PbSnSSe (R3m, No. 160), neutral antisite Pb on the S sublattice, 28-atom cell, from the pure elements by rSCAN (remark: doubtful: it includes the strain energy of another functional's geometry) => formation energy E_f 2.89 eV
body-centered cubic Au, (110) facet, 6.9 Å film by GGA-PBEsol => mean nearest-neighbour distance 2.802 Å, height difference between the highest and lowest nuclei in the film 4.572 Å, closest atom–atom distance 2.802 Å
CuPt-ordered Ga₂AsSb, (112̄0) facet, 6.3 Å film by GGA-PBE => conduction band minimum below the vacuum level 4.70 eV
Mg₃Pb₂SnSe₆ (C2/m, No. 12) by PET-OMat-S (machine-learned potential) => polycrystalline shear modulus in the Voigt-Reuss-Hill approximation 27.54 GPa, E_VRH 70.52 GPa, maximum zone-centre vibrational frequency of the computational cell 216.7 cm^-1, energy of mixing ΔE_mix (reference states: PbMgSe₂ and SnMgSe₂, both in space group R3̄m) 0.625 meV atom⁻¹, ν_VRH 0.280, polycrystalline longitudinal sound velocity 3.893 km/s
Ga₃AsSb₂ (I4̄m2, No. 119), Si-for-As substitution, 1 in 5 by r²SCAN => substitution energy E_sub 1.26 eV
GaAl₂In₂Y₃N₈ (Cm, No. 8) by PET-OMAD-S (machine-learned potential) (remark: doubtful: the cell and its end members may not have kept one structure) => energy of mixing ΔE_mix (reference states: Y₃In₂Al₃N₈ and Y₃In₂Ga₃N₈, both in space group Cm) 3.416 meV atom⁻¹
Ca₆N₂SbAs (Fm3̄m, No. 225) by GGA-PBE => ΔEf -1.09 eV atom⁻¹
AlGa₄As₅ (Cm, No. 8), (112̄0) facet, 4.0 Å film by GGA-PBEsol => specific surface energy 0.58 J m-2
H₅AsP₂O₁₀ (P1̄, No. 2) by r²SCAN+D3(BJ) => energy of mixing ΔE_mix (reference states: H₅As₃O₁₀ and H₅P₃O₁₀, both in space group P1̄) -55.29 meV atom⁻¹
AlLaO₃ (Imma, No. 74), neutral La vacancy, 40-atom cell, from the pure elements by GGA-PBEsol => formation energy E_f 12.46 eV
AgPb (Pm-3m), (110) surface, 12.9 Å film by WC (remark: doubtful: it includes the strain energy of another functional's geometry) => specific surface energy 0.55 J m-2
CoRu (R3̄m, No. 166), (112̄0) facet, 3.9 Å film by GGA-PBEsol (remark: not the ground state) => density of electronic states g(E) within roughly 0.2 eV on either side of the Fermi level 1.897 states/eV per atom, near-EF spin polarization -20.89 %, max. atomic spin moment ms 1.489 Bohr magnetons
Zn₃MgO₄ (Amm2, No. 38), (010) facet, 7.9 Å film by GGA-PBE => conduction band minimum below the vacuum level 5.80 eV
Hg₂Cd₃S₃Se₂ (R3m, No. 160), (112̄0) facet, 4.3 Å film by GGA-PBE => calculated smallest valence-to-conduction band gap at the same k-point 1.599 eV
TiZrO₄ (I4̄m2, No. 119) by GGA-PBE => atomic volume 13.1 Å^3/atom
Cu by PBEsol+D3(BJ) => density of electronic states g(E) within roughly 0.2 eV on either side of the Fermi level 0.296 states/eV per atom, mean carrier speed at the Fermi energy 10.97 10⁵ m/s